DFT results

AM05 gives W2B2C in Imm2 an average DOS within approximately ±0.4 eV of the Fermi level of 0.389 states/eV per atom.